B₃AlP₂As₂ (#8), (010) facet, 6.8 Å thick film by PBE => IP 5.16 eV
BAlN2, (11-20) film, about 9 Å thick (on the ordered crystal's own axes), with Sb for the outermost Al by r2SCAN+rVV10 => IP 5.18 eV
SnSi₅ (#156), (112̄0) facet, 4.0-Å-thick slab passivated with hydrogen by revPBE => IP 5.00 eV
NiIBr, two-dimensional (2D) nanosheet by PBEsol (remark: doubtful) => IP 4.92 eV
zirconia (#62), (010) facet, 8.0 Å thick film by BLYP => IP 7.11 eV
CdZnO₂ (#156), (112̄0) facet, 10.1 Å thick film by LDA => IP 5.92 eV
GaAlO3 (R3c), (11-20) surface, 7.3 Å film by PBE => IP 7.13 eV
barium carbonate (#62), (001) facet, 13.3 Å thick film by LDA => IP 4.42 eV
lithium gallate (#92), (001) facet, 6.4 Å thick film by HSE06@PBE => IP 7.74 eV
germanium carbide, two-dimensional (2D) nanosheet by PBEsol => IP 4.94 eV
chalcopyrite AgGaS2 (I-42d), (110) surface, 10.2 Å film by r2SCAN+D4 => IP 6.21 eV
Al₂GaP₂As (#44), (010) facet, 7.9 Å thick film by PBE => IP 5.40 eV
MgCd3S2Se2 (Cm), (010) surface, 4.2 Å film by PBE => IP 6.02 eV
BiSbTe₃ (#160), two-dimensional (2D) nanosheet, number of layers: 1 by r2SCAN+rVV10 (remark: doubtful) => IP 5.23 eV
PbSnO₂ (#129), two-dimensional (2D) nanosheet, number of layers: 1 by PBE+D3(BJ) (remark: doubtful) => IP 4.27 eV
WSSe (#156), two-dimensional (2D) nanosheet, thickness of 2 layers by vdW-DF-cx (remark: doubtful) => IP 5.69 eV
1T-PtSSe, two-dimensional (2D) nanosheet, number of layers: 1 by PBE (remark: doubtful) => IP 6.34 eV
Na2AgIn3S6 (C2/m), (010) surface, 5.7 Å film by r2SCAN => IP 4.38 eV
stishovite (SiO2) (P42/mnm), (001) surface, 4.0 Å film by PBEsol => IP 6.94 eV [measured: SiO2 (amorphous): ionisation energy 9.4 eV]
GeSiO₄ (#20), (110) facet, 10.0 Å thick film by vdW-DF-cx => IP 8.07 eV
SrGaAl₂As (#156), (112̄0) facet, 8.5 Å thick film by LDA => IP 3.61 eV
Al₃Ga₅Te₂Se₂S₄, two-dimensional (2D) nanosheet by r2SCAN (remark: doubtful) => IP 5.74 eV
Hg₅Se₂Te₃ (#5), (100) facet, 5.1 Å thick film by revPBE (remark: doubtful: the cells may differ in a second way, such as a distortion that only some of them made, so their differences needn't come from the stated change) => IP 5.14 eV
MgZnCl4, sheet by HSE06 => IP 8.96 eV
In₃P₂As (#44), (010) facet, 12.6 Å thick film by HSE06@PBE => IP 5.40 eV
Zn₃STe₂ (#156), (112̄0) facet, 4.1 Å thick film by HSE06@PBE => IP 6.17 eV
GaAlP₂ (#115), (100) facet, 13.4 Å thick film by HSE06@PBE => IP 5.96 eV
Pb₅S₄Se (#166), (112̄0) facet, 4.2 Å thick film by PBEsol => IP 4.83 eV
c-boron nitride, (110) facet, 7.7 Å thick film by HSE06@PBE => IP 7.52 eV
wurtzite AlSb (P63mc), (11-20) surface, 8.8 Å film by HSE06@PBE => IP 5.35 eV [measured: AlSb (phase not stated): ionisation energy 5.22 eV (photothreshold)]
Mg2Zn2S3Se (P3m1), (11-20) surface, 7.9 Å film by PBE0@PBE => IP 7.21 eV
Al4GeO8 (C2/m), (001) surface, 15.1 Å film by LDA => IP 6.88 eV